Cd6Se3STe2 in C2 by r²SCAN+D4 => atomic volume 29.9 Å³/atom
Fe4W in #139 by PET-OMat-S (machine-learned potential) => atomic volume 12.4 Å³/atom
In4GaPAs4 in R3m by HSE => calculated smallest direct gap 0.523 eV
CdHg3STe3 in #160 by Stillinger-Weber (force field) => bulk modulus B 47 GPa